Simulation summary

[DFT (r2SCAN)] LaNi4Zn (space group P-6m2): avg. Bader vol. (La) = 19.9 Å³, avg. Bader vol. (Ni) = 13.7 Å³, avg. Bader vol. (Zn) = 12.6 Å³
[DFT (r2SCAN)] Gd2GeO5 (space group C2/c): number of electrons in occupied 5d states per Gd atom = 1.1, VBM-referenced center of mass of the occupied Gd 5d partial DOS = -2.23 eV, number of electrons in occupied 4f states per Gd atom = 7.1, VBM-referenced center of mass of the occupied Gd 4f partial DOS = -2.02 eV, number of electrons in occupied 4s states per Ge atom = 0.5, VBM-referenced center of mass of the occupied Ge 4s partial DOS = -6.48 eV
[r2SCAN+rVV10] BeIBr (space group Ima2): conduction-band density-of-states effective mass = 1.3 m_e, effective conduction band density of states (300 K) = 3.8e+19 cm⁻³, E_CB2 − E_CB1 = 0.24 eV, hole mass = 4.4 m_e, density of states effective mass of holes = 7.1 m_e, effective density of states at the valence band edge at room temperature = 4.7e+20 cm⁻³
[r2SCAN + spin-orbit coupling] Sn3Sb4 (space group P-43m): spin-splitting energy ΔE (VB) = 34 meV, conduction-band spin splitting = 6 meV
[DFT (r2SCAN)] La2C2O (space group C2/c): imaginary part of the dielectric constant due to interband transitions at 3 eV = 2.4, imaginary part of the dielectric constant due to interband transitions at 5 eV = 4.0
[DFT (r2SCAN)] YbAuSn (space group Imm2): imaginary part of the dielectric constant due to interband transitions at 3 eV = 12, imaginary part of the dielectric constant due to interband transitions at 5 eV = 7.6
[DFT (r2SCAN)] Hf2TiIn (space group P4/mmm): d(log moment)/d(log volume) = 4.73, K = 97.5 GPa
[r2SCAN+rVV10] BiSn4Te7 (space group P-3m1): Fermi-level density of states = 0.37 per eV per atom
[r2SCAN shifted to the HSE06 gap] LaRuO4F (space group C2/m): calculated optical absorption onset relative to E_g = 0.19 eV, optical absorption edge at 10 μm⁻¹ (direct transitions only) = 2.77 eV, α at 589 nm (direct transitions only) = 0.00 per μm, maximum theoretical PV efficiency for a 0.5-micrometer-thick absorber (direct absorption only) = 9.2 %
[DFT (r2SCAN)] ZrCo2Zn (space group P4/mmm): real part of the relative permittivity at 633 nm = 7.2, imaginary relative permittivity (2nk) at 633 nm = 27
[DFT (r2SCAN)] YMgGa4 (space group P-6m2): rigidity modulus = 30.4 GPa, Young's modulus (Y) = 79.5 GPa, Poisson coefficient = 0.31, crystallographic density D_x = 5.72 g/cc, K = 67.0 GPa, universal anisotropy factor A_U = 4.0
[DFT (r2SCAN)] Y3MgAgAu2In2 (space group Amm2): C11 = 103 GPa, C12 = 74.3 GPa, C13 = 63.6 GPa, C22 = 127 GPa, C23 = 52.9 GPa, C33 = 134 GPa
[r2SCAN+rVV10] C7H4N2O2Se (space group P21): C44 = 4.7 GPa, C55 = 3.9 GPa, C66 = 9.5 GPa, C15 = 0.5 GPa, C25 = -0.2 GPa, C35 = -6.2 GPa
[DFT (r2SCAN)] VWCr14 (space group Cmmm): main component V_zz of the EFG tensor at V = -1.23 ×10²¹ V/m², asymmetry parameter η of the V EFG tensor = 0.67, V NQCC (absolute value) = 1.55 MHz, highest nuclear quadrupole resonance frequency of vanadium = 0.316 MHz, main component V_zz of the EFG tensor at W = -5.71 ×10²¹ V/m², asymmetry parameter η of the W EFG tensor = 0.32
[DFT (r2SCAN)] YZnAsO (space group P4/nmm): main component V_zz of the EFG tensor at Y = 8.59 ×10²¹ V/m², asymmetry parameter η of the Y EFG tensor = 0.00, main component V_zz of the EFG tensor at Zn = -0.84 ×10²¹ V/m², asymmetry parameter η of the Zn EFG tensor = 0.00, Zn NQCC (absolute value) = 2.48 MHz, highest nuclear quadrupole resonance frequency of zinc = 0.744 MHz
[r2SCAN+rVV10] HfGeTe4 (space group Cmc21): compression modulus = 29 GPa